1. (112̄0) PtCu₂Al₂ surface (space group P3m1, trigonal), 8.1 Å thick: r2SCAN-L electronic density of states near the Fermi level (within about 0.2 eV) 0.430 states/eV per atom
2. scheelite-type LuVO₄ (space group I4₁/a, tetragonal), Sr atom occupying a vanadium lattice site, 1-in-8 replacement: AM05+U net spin magnetic moment per cell 2.998 Bohr magnetons, maximum atom-resolved spin moment 0.388 Bohr magnetons
3. Fe₃Pt₂Pd₂Ni₃ (space group P4mm, tetragonal): GGA-PBEsol second-order elastic constant C13 184.7 GPa, second-order elastic constant C33 287.2 GPa, second-order elastic constant C44 120.5 GPa, maximum atom-resolved spin moment 2.961 Bohr magnetons, νH 0.321
4. AgCuPS₄ (space group I4̄, tetragonal), As atom occupying a P lattice site, 1-in-5 replacement: PET-MAD-S 1.6 (machine-learned potential) substitutional energy 0.95 eV